Simulation summary

We ran GGA-PBEsol on FeIn$_{2}$RuSc$_{2}$ (space group Amm2, no. 38) (under uniaxial strain of +3.6% in the [100] direction) and found that its energy relative to the unstrained cell is 10.97 meV/atom and its uniaxial stress, positive in tension is 5.650 GPa.

When B$_{3}$CFe$_{8}$ (space group P422, no. 89) is calculated with OFR2, the computed band gap is 0.0 eV.